Simulation summary

MS1 run on TaPtSSe3 (P3m1), Sb atom occupying a Se lattice site (SbSe) (site 3 of 3), 1 in 12 finished: density of states within about 0.4 eV of the Fermi energy = 0.453 states/eV per atom
LDA run on V3Te2 (I4/mmm) finished: density of states within about 0.4 eV of the Fermi energy = 0.725 states/eV per atom
MS-B86bl run on Hf4SnC2As (P-6m2), neutral Hf vacancy (site 1 of 2), 32-atom cell finished: density of states within about 0.4 eV of the Fermi energy = 0.392 states/eV per atom
vdW-DF-cx run on Sr2Pd4Sn3As (P-4m2), Au atom occupying a Pd lattice site (AuPd) (site 3 of 3), 1 in 16 finished: density of states within about 0.4 eV of the Fermi energy = 0.477 states/eV per atom
optB86b-vdW run on CaRhSi (P4/nmm), Ni atom occupying a Si lattice site (NiSi), 1 in 8 finished: density of states within about 0.4 eV of the Fermi energy = 0.503 states/eV per atom
HSE06 run on CaCuPtGe2 (I-4m2), Sr substituting for Ca, 1 in 5 finished: density of states within about 0.4 eV of the Fermi energy = 0.362 states/eV per atom
PBEsol run on AgSi2Bi3 (Cc) finished: density of states within about 0.4 eV of the Fermi energy = 0.210 states/eV per atom
AM05 run on TaPdNiTe3, neutral Te vacancy (VTe) (next to 3 Pd and 1 Ta) in a sheet, 36-atom cell finished: density of states within about 0.4 eV of the Fermi energy = 0.426 states/eV per atom
HSEsol run on InSnSb (P3m1), Ga atom occupying a Sn lattice site (GaSn), 16.7% Ga finished: density of states within about 0.4 eV of the Fermi energy = 0.334 states/eV per atom
SCAN+rVV10 run on AuNiSb (F-43m) finished: density of states within about 0.4 eV of the Fermi energy = 0.518 states/eV per atom
r2SCAN run on Ba2Zn6Sn3 (P31m), Cs atom occupying a Ba lattice site (CsBa), 1 in 6 finished: density of states within about 0.4 eV of the Fermi energy = 0.241 states/eV per atom
rev-vdW-DF2 run on Pt3S2Se2Te2 (P3m1) finished: density of states within about 0.4 eV of the Fermi energy = 0.332 states/eV per atom